Simulation summary

With GW (G0W0 from PBE), we obtain for ZrTi3O8 (space group P2/m) a calculated E_g of 3.32 eV.
Calculations on LiPb₂O₆I (space group Fm-3m, cubic) ((111) biaxial strain, ε = -3%) with HSE06@PBE yield a calculated E_g of 3.99 eV.
Calculations on CaZnSeTe (space group R3m) (at 6 GPa) with HSE06@PBE yield a calculated E_g of 1.35 eV.
With DFT (r2SCAN), we obtain for barium zinc hydride (Ba₂ZnH₆) (space group I4/mmm, tetragonal) (fixed Pb₂ZnH₆ cell) a calculated E_g of 0.92 eV.
Calculations on SrPbAsBr (space group Pmm2, orthorhombic) (at a pressure of 1.5 GPa) with HSE06@PBE yield a calculated E_g of 0.81 eV.
With DFT (PBEsol), we obtain for SiO₂ (space group C222₁, orthorhombic) ((001) biaxial strain, ε = +2%) a calculated E_g of 5.71 eV. In experiments on unstrained SiO2 (α-quartz, P3121), the band gap is 8.9 eV.
With vdW-DF-cx, we obtain for potassium lead chloride (KPbCl₃) (space group Pm-3m, cubic) a calculated E_g of 1.88 eV.
With HSE06@PBE, we obtain for In₃Ga₅Se₆S₂ (space group P3m1, trigonal) ((0001) biaxial strain, ε = +2%) a calculated E_g of 1.05 eV.